DFT results

| Compound | System | Method | Remark | Result |
|---|---|---|---|---|
| near-interfacial C_Si defect with H incorporated in SiO2-on-Si(001) | z = 3.8 Å into Si, with z = 0 at interface 1 | r²SCAN | one site in one model; not checked against measurements | reaction energy ΔE for passivation with a reservoir of H2 molecules (Fermi level in the middle of the silicon band gap, negative when exothermic) 0.27 eV |
| O-deficient site (V_O) with added H close to the a-HfO2/a-InGa3Zn2O8 interface | distance from interface 1 into the amorphous InGa3Zn2O8: 1.4 Å | HISS | one site in one model; includes a wider rearrangement of the stack; a lower structure may be missing; the passivant doesn't stay bonded at the defect; its depth differs with its charge; not checked against measurements | ΔE of the passivation reaction with H2 molecules as reference, EF = midgap of a-InGa3Zn2O8 (ΔE < 0 exothermic) -1.88 eV |
| Ge-for-In substitution with H introduced near the bixbyite In2O3(001)/amorphous Al2O3 heterointerface | distance to interface 1: 3.7 Å, bixbyite In2O3 side | r²SCAN | one site in one model; not checked against measurements | ΔE_pass (vs. molecular H2, EF at bixbyite In2O3 midgap, negative if exothermic) -0.79 eV |
| O-deficient site (V_O) with added H close to the a-Al2O3/a-InGaZn4O7 interface | distance from interface 1 into the amorphous Al2O3: 0.1 Å | r²SCAN | one site in one model; a nearby site is lower; a lower state of another sort isn't counted; a lower structure may be missing; the passivant doesn't stay bonded at the defect; includes a wider rearrangement of the stack; not checked against measurements | ΔE of the passivation reaction with H2 molecules as reference, EF = midgap of a-InGaZn4O7 (ΔE < 0 exothermic) -0.51 eV |
| Al on Ga's site with added H near the interface of amorphous Al2O3 on amorphous InGaZnO4 | 6.3 Å into the amorphous InGaZnO4 from interface 1 | HSE06 | one site in one model; includes a wider rearrangement of the stack; not checked against measurements | ΔE of the passivation reaction with H2 molecules as reference, EF = midgap of a-InGaZnO4 (ΔE < 0 exothermic) -2.16 eV |